First-principles data

Li2RhAl (F-43m) / RPBE (remark: not checked against measurements) / Sharvin conductance per unit area through the (001) plane: 0.779 ×10¹⁵ S/m² / Sharvin conductance per unit area through the (110) plane: 0.734 ×10¹⁵ S/m² / Sharvin conductance per unit area through the (111) plane: 0.741 ×10¹⁵ S/m² / average Sharvin conductance per unit area over all plane orientations: 0.754 ×10¹⁵ S/m²